Q: What does HSE06 with spin–orbit coupling give for the In₀.₂₅Al₀.₇₅N/GaN interface, (101̄0) orientation, at the in-plane lattice constant of GaN?
A: The theoretical second layer's gap is 3.22 eV.